Computed values

* Ti2Hf2C3 (C2/m): r2SCAN+rVV10, from the optical spectrum plasma frequency of the Drude term 3.60 eV
* VTe (P4/nmm): r2SCAN+rVV10 bulk modulus B_0 26 GPa
* Rh2Se3 (R-3m): r2SCAN+rVV10 modulus of elasticity in shear 36 GPa, elastic modulus (E) 92 GPa
* MoYN2 (Pnma): r2SCAN meta-GGA magnetization M 0.00 μB per atom
* Cr2MnK2S6 (C2/m): r2SCAN meta-GGA cell volume per atom 21.6 A^3/atom
* Zr2Y2N3(0001) slab (R-3m): GGA-PBEsol γ_surf 1.08 J/m²
* Pt2LaB2C (I4/mmm): the RPA on the rivals' mixture (on r2SCAN's orbitals) RPA energy relative to competing phases 25 meV/atom
* NbTa3B (Cmcm), spin-orbit: if heavy: Eliashberg theory (on r2SCAN's linear response, with PBEsol's spin-orbit correction) intrinsic coherence length ξ_0 (r²SCAN, SOC-corrected where applicable) 97 nm, superconducting gap variation across the Fermi surface (r2SCAN, SOC-corrected where applicable) 49 %, electron–phonon coupling constant times mean square phonon energy (r2SCAN, including any spin–orbit correction) 238 meV²